Simulation summary

At the harmonic transition-state theory on optB88-vdW//rev-vdW-DF2 level, the ligand dissociation step Ru(acac)2* → Ru(acac)* + acac* over Ru(10-15) (acac: acetylacetonate) (remark: the same calculation in rev-vdW-DF2 missed its lab check on barriers; the barrier may be too low, as DFT didn't follow the whole path) shows a log10(k$_{f}$/s⁻¹) at 200 °C of 9.4, a log10(k$_{f}$/s⁻¹) at 300 °C of 10.0, a log10(k$_{f}$/s⁻¹) at 400 °C of 10.3 and a log10 of the reverse reaction rate per site in s⁻¹ at unit coverages and 300 °C of 5.0. At the harmonic transition-state theory on RPBE//rev-vdW-DF2 level, MoO$_{2}$Cl$_{2}$* + B* → MoO$_{2}$Cl* + BCl* on Mo(111) (remark: the barrier may be too low, as DFT didn't follow the whole path) shows a log10 of the forward rate constant in s⁻¹ at 200 °C, per site at unit coverages of 4.3, a log10 of the forward rate constant in s⁻¹ at 300 °C, per site at unit coverages of 5.8, a log10 of the forward rate constant in s⁻¹ at 400 °C, per site at unit coverages of 6.8 and a log10 of the reverse reaction rate per site in s⁻¹ at unit coverages and 300 °C of 6.2. At the harmonic transition-state theory on r2SCAN+rVV10//rev-vdW-DF2 level, the reaction CCHC(O)CHC* → CCHCO* + CHC* on Rh(211) (remark: the same calculation in rev-vdW-DF2 missed its lab check on barriers; the slab's lower magnetic state isn't used) shows a log10(k$_{f}$/s⁻¹) at 200 °C of 8.2, a log10(k$_{f}$/s⁻¹) at 300 °C of 9.1, a log10(k$_{f}$/s⁻¹) at 400 °C of 9.7 and a log10 of the reverse reaction rate per site in s⁻¹ at unit coverages and 300 °C of 0.9. At the harmonic transition-state theory on optB88-vdW//rev-vdW-DF2 level, the reaction cyclo[CCHCHCHCHCH]* → cyclo[CCCHCHCHCH]* + H* on Mo/Si-terminated tetragonal MoSi2(110) (remark: the same calculation in rev-vdW-DF2 missed its lab check on barriers) shows a log10(k$_{f}$/s⁻¹) at 200 °C of 10.7, a log10(k$_{f}$/s⁻¹) at 300 °C of 11.2, a log10(k$_{f}$/s⁻¹) at 400 °C of 11.5 and a log10 of the reverse reaction rate per site in s⁻¹ at unit coverages and 300 °C of 7.0. According to harmonic transition-state theory on optB88-vdW//rev-vdW-DF2, CH$_{3}$NHCH$_{2}$(a) → CH$_{3}$NHCH(a) + H(a) on the Ir(111) facet (remark: the same calculation in rev-vdW-DF2 missed its lab check on barriers) has a log10(k$_{f}$/s⁻¹) at 200 °C of 8.1, a log10(k$_{f}$/s⁻¹) at 300 °C of 8.9, a log10(k$_{f}$/s⁻¹) at 400 °C of 9.5 and a log10 of the reverse reaction rate per site in s⁻¹ at unit coverages and 300 °C of 6.9. According to harmonic transition-state theory on optB88-vdW//rev-vdW-DF2, CHNH* → HCN* + H* on the Si-terminated C54-TiSi$_{2}$(111) surface (remark: the same calculation in rev-vdW-DF2 missed its lab check on barriers) has a log10(k$_{f}$/s⁻¹) at 200 °C of 2.3, a log10(k$_{f}$/s⁻¹) at 300 °C of 4.2, a log10(k$_{f}$/s⁻¹) at 400 °C of 5.6 and a log10 of the reverse reaction rate per site in s⁻¹ at unit coverages and 300 °C of 4.7.